Task: estimate the r2SCAN result for the Mg3Ga (11-20) surface [No. 187] (9.5 Å thick layer) (remark: doubtful).
Answer: near-Fermi-level density of states (DOS, window half-width ≈ 0.2 eV) 0.401 states/eV per atom

Task: estimate the r2SCAN result for In4GaP4Sb [Cm].
Answer: computed electronic gap between occupied and empty levels 0.000 eV

Q: What does LDA give for the point defect Zn_Ga in a sheet of RhGaSe3 (on 1 of 4 sublattice sites) (remark: doubtful)?
A: The total spin magnetic moment of the cell is 0.438 μB and the maximum site-projected spin moment is 0.058 μB.

Q: What does PBEsol give for the Ti5NbCo4 (110) surface [No. 123] (6.3 Å thick layer)?
A: The workfunction is 4.17 eV.